PbS (100) (Fm$\bar{3}$m)/AlInP$_{2}$ (100) (P$\bar{4}$m2) [zincblende (110)] interface / r²SCAN+rVV10 / work of separation: 0.682 J/m^2 / minimum atom–atom distance between film and substrate: 2.29 angstrom / interface dipole potential step ΔV: -1.69 eV
Fm-3m Au(111) on Cmcm Sr3Sn2O7(001), fit 2 / r²SCAN+rVV10 (remark: this method failed a lab check: work of separation) / work of separation: 1.03 J/m^2